Computed values

| Crystal | Case | Functional | Remark | Zn 2p3/2 BE (vs. E_vac of the adsorbate-free surface, one-point calibration to experiment) [eV] |
|---|---|---|---|---|
| hydroxylated wurtzite ZnO(0001) (5.6 bridging OH/nm²) | surface Zn atom (bonded to 4 O, and to O of the adsorbate; 1.1 Å below the adsorbate-free surface's top heavy atom; one of 2 alike) beside the adsorbed product of the step OH* + MeOH → OMe* + H2O, adsorbed at a surface density of 0.92 × 10¹⁴ per cm² | r2SCAN ΔSCF on r2SCAN+rVV10 geometries | the slab has an unscreened polarization field; the slab's own field lowers the top's lines by roughly 0.2 eV against the substrate's; its calibration, in a metal, may not carry over; the product may have lower forms | 1024.49 |